At the r2SCAN+rVV10//rev-vdW-DF2 level, H2O2 adsorbed on Ir(111) precovered with 1.9 (Cp) per nm² (1.61 nm² cell) (remark: the same calculation in rev-vdW-DF2 missed its lab check on clean surfaces; the layer has a lower arrangement that the search missed) shows an adsorbate binding energy (negative = attractive) of -0.86 eV.
At the r2SCAN+rVV10//rev-vdW-DF2 level, CH3Cl adsorbed on Al/Cu-terminated η2-CuAl(001) (axes b < c < a) (remark: the same calculation in rev-vdW-DF2 missed its lab check) shows an adsorbate binding energy (negative = attractive) of -0.49 eV and an E_f [CH4(g)/HCl(g)/H2(g) reference] of 0.45 eV.